Computed values

Calculations on PtGeSe (space group Pca21) with r2SCAN+rVV10 yield a density of 10.45 g cm⁻³, a decomposition energy ΔE_d (compound minus competing phases) of -201 meV atom⁻¹ and an atomisation energy per atom of 4.92 eV per atom. As measured, PtGeSe (Pca21) has a density of 10.57 g/cm³ (X-ray density).

Calculations on Bi1 Pd3 Sb1 Te2 (space group P3m1, trigonal) with r2SCAN+rVV10 yield a density of 9.41 g cm⁻³, an atomisation energy per atom of 3.71 eV per atom and a D(E_F) of 0.482 per eV per atom.

Calculations on N10 Pb6 Zr15 (space group P-3m1, trigonal) with DFT-r2SCAN yield a density of 8.95 g cm⁻³, a decomposition energy ΔE_d (compound minus competing phases) of 56 meV atom⁻¹, an atomisation energy per atom of 6.16 eV per atom and a D(E_F) of 0.42 per eV per atom.

Calculations on O31 Si16 (space group P312, trigonal) with r2SCAN+rVV10 yield a density of 2.17 g cm⁻³, a decomposition energy ΔE_d (compound minus competing phases) of 59 meV atom⁻¹ and an atomisation energy per atom of 6.48 eV per atom.

With DFT-r2SCAN, we obtain for ZrV(BO3)2 (space group R-3) a density of 4.26 g cm⁻³, a decomposition energy ΔE_d (compound minus competing phases) of 40 meV atom⁻¹ and an atomisation energy per atom of 6.84 eV per atom.

Calculations on In1 N5 Zr3 (space group Cmcm, orthorhombic) with DFT-r2SCAN yield a density of 6.67 g cm⁻³, a decomposition energy ΔE_d (compound minus competing phases) of 99 meV atom⁻¹ and an atomisation energy per atom of 6.15 eV per atom.

Calculations on Cs1 Cu1 Mo1 Te4 (space group I-4, tetragonal) with r2SCAN+rVV10 yield a density of 5.66 g cm⁻³, a decomposition energy ΔE_d (compound minus competing phases) of 77 meV atom⁻¹ and an atomisation energy per atom of 3.40 eV per atom.

With DFT-r2SCAN, we obtain for Al7 At1 Au24 La16 (space group Cm, monoclinic) a density of 10.38 g cm⁻³, a decomposition energy ΔE_d (compound minus competing phases) of 29 meV atom⁻¹ and a D(E_F) of 0.59 per eV per atom.

Calculations on Br1 S4 Sc4 (space group I4/m, tetragonal) with DFT-r2SCAN yield a density of 3.57 g cm⁻³, a decomposition energy ΔE_d (compound minus competing phases) of 43 meV atom⁻¹, an atomisation energy per atom of 5.35 eV per atom and a D(E_F) of 0.36 per eV per atom.

With r2SCAN+U, we obtain for FeVSi2O6 (space group Pbcn) a density of 3.81 g cm⁻³.

Calculations on Ni15 O32 Si8 V1 (space group Cm, monoclinic) with r2SCAN+U yield a density of 5.25 g cm⁻³ and a decomposition energy ΔE_d (compound minus competing phases) of 79 meV atom⁻¹.

Calculations on orthorhombic bismuth metasilicate (space group Cmc21, orthorhombic) with DFT-r2SCAN yield a density of 7.82 g cm⁻³, a decomposition energy ΔE_d (compound minus competing phases) of 11 meV atom⁻¹ and an atomisation energy per atom of 4.91 eV per atom.

With r2SCAN+rVV10, we obtain for Mo1 Na1 Se32 Sn30 (space group Cm, monoclinic) a density of 6.00 g cm⁻³, a decomposition energy ΔE_d (compound minus competing phases) of 38 meV atom⁻¹ and an atomisation energy per atom of 3.56 eV per atom.

With DFT-r2SCAN, we obtain for Al1 Cu1 Pt4 (space group Cm, monoclinic) a density of 16.79 g cm⁻³, a decomposition energy ΔE_d (compound minus competing phases) of 48 meV atom⁻¹, an atomisation energy per atom of 5.54 eV per atom and a D(E_F) of 0.59 per eV per atom.

Calculations on Nd1 Os1 Si3 (space group I4mm, tetragonal) with DFT-r2SCAN yield a density of 7.78 g cm⁻³, a decomposition energy ΔE_d (compound minus competing phases) of 17 meV atom⁻¹ and a D(E_F) of 0.34 per eV per atom.

With DFT-r2SCAN, we obtain for TlCu2Te2 (space group I4/mmm) a density of 7.76 g cm⁻³, a decomposition energy ΔE_d (compound minus competing phases) of -28 meV atom⁻¹ and a D(E_F) of 0.34 per eV per atom.